DFT (PBE) predicts that Li2F (#164) has a density of states within about 0.4 eV of the Fermi energy of 0.133 states/eV per atom.
DFT (PBEsol) predicts that MgCuSn (F-43m) has a density of states within about 0.4 eV of the Fermi energy of 0.337 states/eV per atom.
LDA (VWN) predicts that ZrAlFe4 (#216) (1:1 superlattice) has a density of states within about 0.4 eV of the Fermi energy of 0.878 states/eV per atom, a DOS spin polarization near E_F of -4.83 % and a largest atomic spin magnetic moment of 1.515 μB.
DFT (PBE) gives NiAuMgZn (#123) (1:1 superlattice) a density of states within about 0.4 eV of the Fermi energy of 0.439 states/eV per atom.
DFT (PBEsol) gives CuPt-ordered Ga2AsSb (#160) a density of states within about 0.4 eV of the Fermi energy of 0.053 states/eV per atom.
r2SCAN meta-GGA predicts that CoRh (#123) (1:1 superlattice) has a density of states within about 0.4 eV of the Fermi energy of 0.915 states/eV per atom, a DOS spin polarization near E_F of -46.42 % and a largest atomic spin magnetic moment of 2.177 μB.
DFT (PBE) predicts that Ag (Fm-3m) (remark: doubtful) has a density of states within about 0.4 eV of the Fermi energy of 0.262 states/eV per atom.
DFT (PBE) predicts that tin monophosphide (#164) has a density of states within about 0.4 eV of the Fermi energy of 0.221 states/eV per atom.
DFT-LDA predicts that VCrMo2N4 (#164) (2:2 superlattice) (remark: doubtful) has a density of states within about 0.4 eV of the Fermi energy of 0.581 states/eV per atom.
DFT (PBE) gives rutile vanadium dioxide (#136) a density of states within about 0.4 eV of the Fermi energy of 0.521 states/eV per atom, a DOS spin polarization near E_F of 79.47 % and a largest atomic spin magnetic moment of 0.900 μB.
PBE+D3(BJ) predicts that NbWS4 (#187) (remark: doubtful) has a density of states within about 0.4 eV of the Fermi energy of 0.360 states/eV per atom.
SCAN predicts that Sc2TaNbRu4 (#123) (1:1 superlattice) has a density of states within about 0.4 eV of the Fermi energy of 0.200 states/eV per atom.
r2SCAN+rVV10 gives LiInAu2B4C4 (#164) (1:1 superlattice) a density of states within about 0.4 eV of the Fermi energy of 0.268 states/eV per atom.
DFT (PBEsol) predicts that FeCo3 (#25) has a density of states within about 0.4 eV of the Fermi energy of 1.236 states/eV per atom, a DOS spin polarization near E_F of -47.95 % and a largest atomic spin magnetic moment of 2.474 μB.
DFT (PBE) predicts that TiNbCuRuAl4 (#115) (2:2 superlattice) has a density of states within about 0.4 eV of the Fermi energy of 0.647 states/eV per atom.
DFT (PBE) predicts that NaLiTi4O6 (#164) (1:1 superlattice) (remark: doubtful: the average over energy may be far from the value at the Fermi level itself, and can even change the other way) has a density of states within about 0.4 eV of the Fermi energy of 0.345 states/eV per atom.
DFT (PBEsol) gives CoNiSi2Ge2 (#166) (2:2 superlattice) a density of states within about 0.4 eV of the Fermi energy of 0.251 states/eV per atom.
DFT (PBEsol) predicts that Pb2CSi (P-4m2) has a density of states within about 0.4 eV of the Fermi energy of 0.270 states/eV per atom.
DFT (PBEsol) gives WN (P63/mmc) a density of states within about 0.4 eV of the Fermi energy of 0.330 states/eV per atom.
DFT (PBEsol) predicts that Li2VSeS (#35) (2:2 superlattice) has a density of states within about 0.4 eV of the Fermi energy of 0.510 states/eV per atom, a DOS spin polarization near E_F of 52.81 % and a largest atomic spin magnetic moment of 2.474 μB.
RPBE predicts that Ta2AsP (#44) has a density of states within about 0.4 eV of the Fermi energy of 0.216 states/eV per atom.
r2SCAN meta-GGA gives HfZrTi2N2 (#4) (2:2 superlattice) a density of states within about 0.4 eV of the Fermi energy of 0.465 states/eV per atom.
BLYP gives Mg2Pt2TlHgSi2 (P3m1) (1 + 1 superlattice) a density of states within about 0.4 eV of the Fermi energy of 0.342 states/eV per atom.
MS2 predicts that Hf2CN (P4/mmm) (1 + 1 superlattice) has a density of states within about 0.4 eV of the Fermi energy of 0.218 states/eV per atom.
DFT (PBEsol) predicts that Ni2MnFe (#187) (4:4 superlattice) has a density of states within about 0.4 eV of the Fermi energy of 1.321 states/eV per atom, a DOS spin polarization near E_F of -10.53 % and a largest atomic spin magnetic moment of 2.305 μB.
DFT (PBEsol) gives fcc metallic rhodium a density of states within about 0.4 eV of the Fermi energy of 1.442 states/eV per atom.
r2SCAN meta-GGA gives AgCu3Ni2AlSn (Pmm2) (2 + 2 superlattice) a density of states within about 0.4 eV of the Fermi energy of 0.431 states/eV per atom.
DFT (PBE) gives Pd4SnPbGe2 (Pm) (1 + 1 superlattice) a density of states within about 0.4 eV of the Fermi energy of 0.300 states/eV per atom.
DFT (PBEsol) predicts that TiTaN2 (#187) has a density of states within about 0.4 eV of the Fermi energy of 0.427 states/eV per atom.
rev-vdW-DF2 gives NbW2CrAs2 (#99) a density of states within about 0.4 eV of the Fermi energy of 0.607 states/eV per atom.
DFT (PBE) gives NbWMo6 (#47) (2:2 superlattice) a density of states within about 0.4 eV of the Fermi energy of 0.551 states/eV per atom.
DFT (PBE) gives Cu2NiSn (#63) a density of states within about 0.4 eV of the Fermi energy of 0.455 states/eV per atom.